cubic zirconium nitride (ZrN) (Fm-3m, #225), under [111] uniaxial tensile stress
functional: RPBE
remark: the same calculation in r2SCAN missed its lab check; in r2SCAN an instability sets in before the peak
theoretical tensile strength, taken at the first true-stress peak: 82.4 GPa